Computed values

r2SCAN meta-GGA gives monoclinic Ca₃Cd₄In₂ (C2/m) an E_form of -0.45 eV per atom.
r²SCAN+rVV10 gives Ge2HfCl7F (Cm) (remark: doubtful) a conduction-band effective mass of 0.67 mₑ.
r2SCAN meta-GGA predicts that hexagonal Hf₃Zr₃GeSi₂ (P-62m) (+1.5% biaxial strain parallel to (11-20), zero out-of-plane strain) has a mean density of states in a window of roughly ±0.2 eV centred on E_F of 0.501 states/eV per atom, an elastic strain energy of 8.401 meV per atom and a mean in-plane stress (negative in compression) of 4.358 GPa.
WC gives orthorhombic tantalum monoboride (Cmcm) a mean density of states in a window of roughly ±0.2 eV centred on E_F of 0.211 states/eV per atom and an average v_F of 6.606 10⁵ m/s.
r2SCAN meta-GGA predicts that monoclinic Al₂Se₃S₂ (Cm) has an atomic volume of 23.8 Å³/atom.
rev-vdW-DF2 predicts that rhombohedral Pt₂Se₃ (R-3m) (-3% equibiaxial strain in (0001)) has an atomic volume of 19.9 Å³/atom.
DFT (PBEsol) predicts that orthorhombic Hf₃V₅Zn₂ (Amm2) has a calculated band-gap energy of 0.00 eV.
DFT (PBEsol) gives orthorhombic Ca₂Pt₂In (Immm) an E_form of -0.85 eV per atom.